First-principles data

compound  symmetry  case  functional  remark  result
monoclinic SnC2Si2  Cm  -  PBEsol  -  cell volume per atom 14.2 Å³ per atom
GeSe  -  Cl substituting for Se in a sheet, under -1% of biaxial strain in its plane, 1 in 16  PBE  -  substitution energy E_sub 0.63 eV
orthorhombic CoAgCu3  Imm2  (010) facet, 3.7 Å film  PBE  -  magnetization M 0.38 Bohr magnetons per atom
monoclinic ordered Sb2S1.5Te1.5  C2/m  (010) facet, 6.1 Å film  PW91  doubtful: the gap is so narrow that the bands may be crossed or inverted  theoretical E_g 0.10 eV
MgGeNP  P3m1  -  optB88-vdW  -  cell volume per atom 17.5 Å³ per atom
tetragonal PtNiGeSi  P4mm  -  PET-OMat-S (machine-learned potential)  -  cell volume per atom 14.1 Å³ per atom
Ga2AlPAs2  P3m1  (11-20) surface, 6.0 Å film  HSE06@PBE  -  theoretical E_g 1.03 eV
α-zirconium monosilicide  -  (100) facet, 13.9 Å film  PBEsol  -  work function 2.68 eV